First-principles data

DFT (PBEsol) run on BaLi4As2 in R-3m, No. 166 finished: elastic Debye temperature = 343.8 K
MACE-MPA-0 (machine-learned potential) run on LiYLa4S8 in I-4, No. 82 (remark: doubtful: the cell and its end members may not have kept one structure) finished: energy of mixing from La5LiS8 and Y5LiS8 in the I-4 structure = 0.817 meV/atom
TASK run on Cd3BeSe2Te2 in Cmm2, No. 35 (remark: doubtful) finished: hole mass (harmonic mean over directions) = 0.437 m_e
PBE0 run on Sn2S3Se in P-1, +1.6% biaxial strain in the (100) plane finished: computed band gap = 2.20 eV